Computed values

Calculations on ZrNbCu₂Ge₄ in P4mm, No. 99 with r2SCAN yield an imaginary part of the dielectric constant due to interband transitions at 0.5 eV of 20, an imaginary part of the dielectric constant due to interband transitions at 0.75 eV of 29, an imaginary part of the dielectric constant due to interband transitions at 1 eV of 33, an imaginary part of the dielectric constant due to interband transitions at 1.25 eV of 31, an imaginary part of the dielectric constant due to interband transitions at 1.5 eV of 35 and an imaginary part of the dielectric constant due to interband transitions at 2 eV of 29.

With HSE06, we obtain for KY(SeO₃)₂ in Pnma, No. 62 a calculated electronic band gap of 5.71 eV.

With r2SCAN, we obtain for Tl₂InPaF₈ in I4̄m2, No. 119 a first-neighbor distance r(Pa–F) of 2.22 angstrom, a first-neighbor distance r(In–F) of 2.81 angstrom and a first-neighbor distance r(Tl–F) of 2.83 angstrom.

Calculations on Bi(SO₄)F in Pnma, No. 62 with r2SCAN shifted to the HSE06 gap+SOC yield a direct absorption edge (α = 1 μm⁻¹) of 4.39 eV, a calculated energy difference ΔE (absorption onset minus band gap) of 0.01 eV, a direct absorption edge (α = 10 μm⁻¹) of 4.58 eV, an α at 589 nm (direct transitions only) of 0.00 per μm and an ideal PCE at 0.5 μm absorber thickness (direct transitions only) of 0.0 %.

Calculations on cesium iodate in Pmn2₁, No. 31 with r2SCAN yield an average Bader volume per Cs atom of 34.3 Å^3, an average Bader volume per I atom of 17.1 Å^3 and an average Bader volume per O atom of 17.2 Å^3.

With r2SCAN, we obtain for CaHf2Ir3 in P4/mmm a Ca-3d N(EF) per eV per Ca atom of 0.22, a Hf-5d N(EF) per eV per Hf atom of 0.30 and an Ir-5d N(EF) per eV per Ir atom of 0.40.

Calculations on C₆H₅CuN₄O₂S in P2₁/c, No. 14 with r2SCAN+rVV10 yield a bulk modulus divided by modulus of rigidity of 2.31, a longitudinal speed of sound of 3.81 km s⁻¹, a shear wave velocity of 2.00 km s⁻¹, an average speed of sound of 2.24 km s⁻¹, a Debye temperature of 302 K and a κ_min of 0.89 W/mK.

With r2SCAN, we obtain for Pd3Te in Fm-3m a Pd-4d N(EF) per eV per Pd atom of 0.34, a Te-5s N(EF) per eV per Te atom of 0.041 and a Te-5p N(EF) per eV per Te atom of 0.42.

Calculations on Ti₂MnRu in P4/mmm, No. 123 with r2SCAN yield a V/N of 14.0 Å3/atom.

Calculations on Ba₃Rh₂In₂ in Pbcm, No. 57 with r2SCAN yield a formation energy of -0.45 eV/atom.

Calculations on Hf₃Cu₂Al₄ in C2/m, No. 12 with r2SCAN yield an unscreened Drude plasma energy of 3.80 eV, a minimum unscreened plasma energy over polarizations of 2.95 eV, a lowest-energy plasmon of 16.59 eV, a solar absorptance of an opaque sample of 48 %, a VLT (10 nm film) of 29 % and a hyperbolic spectral bandwidth Δ(ħω) of 0.00 eV.

With r2SCAN, we obtain for Sr2PtCu3Ga4 in P-4m2 a 5d-projected electron count per Pt site in the occupied bands of 9.1, a platinum 5d band centre (filled states only, Fermi level at zero) of -3.51 eV, a 3d-projected electron count per Cu site in the occupied bands of 9.7, a copper 3d band centre (filled states only, Fermi level at zero) of -3.17 eV, a 4s-projected electron count per Ga site in the occupied bands of 1.4 and a gallium 4s band centre (filled states only, Fermi level at zero) of -6.25 eV.